DFT results

compound; space group; case; theory; remark; result
In2Rh4HfSi; P4/mmm, #123; -; r2SCAN+SOC; -; mean density of states in a window of roughly ±0.2 eV centred on EF 0.431 states/eV per atom
HgGdAsO; P4/nmm, #129; -; LDA; -; highest spin magnetic moment among all atomic sites 6.847 μ_B
Co5NiGe3; P63/mcm, #193; at 2 GPa; LDA; -; total magnetic moment per atom 0.1 μB/atom
hcp In; P63/mmc; -; WC; doubtful: it includes the strain energy of another functional's geometry; total energy with respect to the I4/mmm structure 5.57 meV per atom